DFT results

ωB97M-V//ωB97X-D3(BJ) gives the gas-phase dissociative electron attachment e⁻ + SnF4(NHMe2) → SnF4⁻ + HNMe2 (remark: not checked against measurements) a thermodynamic threshold energy at 0 K of -1.03 eV.
CCSD(T)//ωB97X-D3(BJ) predicts that the gas-phase dissociative electron attachment e⁻ + tBuSH → (CH3)2CSH + CH3⁻ (parent molecule: tert-butanethiol) (remark: not checked against measurements) has a thermodynamic threshold energy at 0 K of 3.49 eV.
r2SCAN-D4//ωB97X-D3(BJ) predicts that the gas-phase dissociative ionization e⁻ + Al(MeCp)Me2 → Al(MeCp)Me⁺ + CH3 + 2 e⁻ (remark: not checked against measurements) has a thermodynamic threshold energy at 0 K of 8.04 eV.
CCSD(T)//ωB97X-D3(BJ) predicts that the gas-phase ion-pair formation e⁻ + SbH2Ph → SbHPh⁺ + H⁻ + e⁻ (remark: not checked against measurements) has a thermodynamic threshold energy at 0 K of 9.41 eV.
ωB97M-V//ωB97X-D3(BJ) predicts that the gas-phase dissociative ionization e⁻ + 1,3,5-C6H3F3 → C6H3F2⁺ (SMILES Fc1c[c]cc(F)c1) + F + 2 e⁻ (parent molecule: 1,3,5-trifluorobenzene) has a thermodynamic threshold energy at 0 K of 14.32 eV.
r2SCAN-D4//ωB97X-D3(BJ) gives dissociative electron ionisation of an isolated Mg(NH2)2 molecule into Mg(NH2)⁺, neutral NH2 and 2 outgoing electrons (remark: not checked against measurements) a thermodynamic threshold energy at 0 K of 10.53 eV.
ωB97M-V//ωB97X-D3(BJ) predicts that Ge(OH)3⁺ formation from gas-phase GeF(OH)3 (e⁻ + GeF(OH)3 → Ge(OH)3⁺ + F + 2e⁻) (remark: not checked against measurements) has a thermodynamic threshold energy at 0 K of 13.12 eV.
CCSD(T)//ωB97X-D3(BJ) gives the gas-phase electron-impact dissociative ionization SO + e⁻ → O⁺ + S + 2e⁻ (remark: not checked against measurements) a thermodynamic threshold energy at 0 K of 18.74 eV.